DFT results

According to HSE, the point defect La(Y) (next to 2 Ir and 4 Te) in Y4IrTe3 (yttrium iridium telluride) (space group Cmmm) (1 in 16) has a D(E) averaged from about 0.4 eV below to about 0.4 eV above EF of 0.455 states/eV per atom.